Task: estimate the transition-state theory on r2SCAN+rVV10 (no better than guessing on published processes) result for the initial uptake of tetrakis(tert-butoxo)hafnium after the inhibitor acetylacetone (enol) (100 Pa; a layer with a one-molecule gap in each cell wherever it stays) on pair of bare Ru(0001) and, as its reference, amorphous HfO$_2$ with 6.7 OH/nm² (precursor at 10 Pa) (remark: this method missed its lab check on sticking probabilities; first steps on ideal surfaces, not a film's selectivity; one patch of a glass that a learned potential made; this approach missed its lab check on selectivity; uptake on HfO2 is rough; uptake on Ru(0001) may be too high).
Answer: log10(R_Ru(0001)/R_HfO$_2$) for uptake at 250 °C 18.8 and log10(R_Ru(0001)/R_HfO$_2$) for uptake at 350 °C 16.2